Simulation summary

dissociative electron capture by gaseous LaCl2(NCO) to give LaCl(NCO) + Cl⁻ by ωB97M-V//ωB97X-D3(BJ) (remark: not checked against measurements) => thermodynamic energy threshold E_thr at 0 K 1.82 eV
dissociative electron capture by gaseous GeBrI2 to give GeI2 + Br⁻ by CCSD(T)//ωB97X-D3(BJ) (remark: not checked against measurements) => thermodynamic energy threshold E_thr at 0 K -1.66 eV
(001) Ni2Si surface [Pnma, no. 62], outer planes as cut: Ni/Ni/Si/Ni at depths of 0.0/0.7/1.3/1.7 Å, axes: 5.0 × 3.7 × 7.0 Å by optB88-vdW//rev-vdW-DF2 (remark: not checked against measurements) => surface energy (at mid-range chemical potentials) 2.4 J m⁻²
aqueous oxidation of the Si-Si bond of Si(OSiH3)(SiH3)2-SiH3 (a cluster model of silicon under its native oxide) by HO2⁻, 3 further explicit waters, etchant at 1 mol/L, multistep oxidation by LC-ωPBE-D3(BJ)/SMD//B3LYP-D4 (remark: this method missed its lab check; in ωB97M-V/SMD it lies below a neighboring minimum, so is no barrier from that side) => Gibbs free energy of the first transition state (Si-O bond formation) relative to the separated reactants at 25 °C 20.6 kJ/mol
all-amorphous HfO2-on-In3GaZn2O8 stack, O vacancy (charge +2; 1.6 Å into the amorphous In3GaZn2O8 from the interface; nearest its centre are Zn at 2.2 Å, O at 2.2 Å and O at 2.3 Å) in a stack by PBEsol on HSE06 geometries (remark: atoms' shifts narrowly missed their lab check; one small model of the interface; includes a wider rearrangement of the stack) => initial-state O 1s core-level shift (CLS) in binding energy due to the defect for a single atom at 2.5 Å from its centre (higher in value of 2 inequivalent sites there) 0.80 eV, initial-state Hf 4f binding energy shift due to the defect, for a single atom 2.5 Å from the defect centre 0.23 eV, initial-state O 1s binding energy shift due to the defect, for a single atom 2.7 Å from the defect centre 0.41 eV, initial-state O 1s binding energy shift due to the defect, for a single atom 2.8 Å from the defect centre 0.07 eV, initial-state Ga 2p binding energy shift due to the defect, for a single atom 2.9 Å from the defect centre 0.36 eV, initial-state O 1s binding energy shift due to the defect, for a single atom 3.0 Å from the defect centre 0.55 eV
Ga(NEt2)3 adsorbed on α-cristobalite SiO2(101) with 4.9 single silanols per nm², coverage 0.61 per nm², intact by HSE06-D3//r2SCAN+rVV10 (remark: the same calculation in r2SCAN+rVV10 missed its lab check; counts from the monomer, though the vapour can be largely dimers; at best metastable, as a reacted form is lower in r2SCAN+rVV10) => adsorption energy (negative if bound) -1.34 eV
free pair of neutral silicon and platinum atoms, lowest electronic state found by scalar-relativistic r2SCAN => ΔE from the lowest to the next-lowest electronic configuration found at R = 1 Å 0.43 eV, ΔE from the lowest to the next-lowest electronic configuration found at R = 1.1 Å 0.78 eV, ΔE from the lowest to the next-lowest electronic configuration found at R = 1.2 Å 0.20 eV, ΔE from the lowest to the next-lowest electronic configuration found at R = 1.3 Å 0.81 eV
gas-phase reaction NbMe5 + H2O → NbMe4(OH) + CH4 by PBE0-D3(BJ) (remark: not checked against measurements) => 298 K reaction enthalpy -156.3 kJ/mol, reaction entropy at 298 K and 1 bar -3 J/(mol K)